Calculations on H2 adsorbed on amorphous WO3 with 4.1 OH per nm² (a model of tungsten's native oxide), carrying the product of O-H* + Ru(EtCp)2 → O-Ru(EtCp)* + EtCpH (1.46 nm² cell) with r²SCAN+rVV10 (remark: one patch of a glass that a learned potential made) yield a shortest distance from the molecule's H to the surface's Ru of 1.75 angstrom, a maximum H–H bond elongation in the adsorbed molecule relative to the free molecule of 15 % and a Bader net charge of the adsorbate of -0.02 e.
Calculations on initially bare Mo(100), after adsorbing 7.6 F per nm² (0.79 nm² cell) with r²SCAN+rVV10 (remark: r2SCAN+rVV10's magnetism here may be an artefact) yield a mean Bader charge before modification of surface Mo bonded to 1 F of the added atoms of -0.10 e, a mean atoms-in-molecules (AIM) Bader charge after the modification for surface Mo having 1 added F in its coordination shell of 0.32 e, an initial mean bond distance to back-bonded Mo neighbours, intact bonds, for surface Mo that takes up 1 added F of 2.713 angstrom and an average backbond length to Mo after the modification for surface Mo bound to 1 of the added F (intact backbonds only) of 2.829 angstrom.
Calculations on H on O's site in a stack of amorphous Al2O3 between Ru(0001) electrodes (1.1 Å from the electrode's outer plane at interface 1, at a site bonded to 2 Al + 1 Ru, 10.5×10¹³ per cm²) with DFT (PBEsol) (remark: one site in one model; the defect moves or rebonds away from this site; not checked against measurements) yield a defect formation energy at the electrode Fermi level, referenced to H2 and O2 molecules of 2.96 eV.
Calculations on H at an interstitial site in amorphous In-Ga-Zn oxide (In:Ga:Zn = 1:4:1 at. ratio) (charge -1, with H bonded to Ga at 1.54 Å, and 2.50 Å from the nearest O) with DFT (r2SCAN) (remark: a learned potential made the glass; this method's wavenumbers just missed their lab check) yield a maximum harmonic vibrational wavenumber of H of 1980 1/cm and a H Bader charge of -0.40 e.